{"compound": "FePdAl₂", "space_group": "P4/mmm", "method": "HSE06", "average volume per atom [Å³ per atom]": 13}
{"compound": "magnesium germanium nitride (MgGeN₂)", "space_group": "I4̄2d", "system": "(110) biaxial strain, ε = -2.4%", "method": "r2SCAN", "average volume per atom [Å³ per atom]": 11}
{"compound": "Ni2C", "space_group": "Pnnm", "method": "r2SCAN", "average volume per atom [Å³ per atom]": 9}
{"compound": "Hf₂PdAu", "space_group": "Fm3̄m", "method": "TM", "average volume per atom [Å³ per atom]": 18}
{"compound": "Ti₂SnN", "space_group": "R3̄m", "method": "LDA", "average volume per atom [Å³ per atom]": 14}
{"compound": "MnAu₂Ga", "space_group": "Fm3̄m", "system": "[110] axis strained uniaxially by -1.2%", "method": "HISS", "average volume per atom [Å³ per atom]": 17}
{"compound": "CaIn₂SnO₆", "space_group": "R3", "method": "PBEsol", "average volume per atom [Å³ per atom]": 13}
{"compound": "SrCu₂SiS₄", "space_group": "I4̄2m", "system": "(001) biaxial strain, ε = +1.2%", "method": "r²SCAN+D3(BJ)-ATM", "average volume per atom [Å³ per atom]": 19}